Calculated properties

With DFT (PBEsol), we obtain for half-Heusler TiPdSn (space group F-43m) a bulk modulus of 134 GPa. With DFT (PBEsol), we obtain for Pb2Cd3SSe4 (space group Imm2) a bulk modulus of 28 GPa.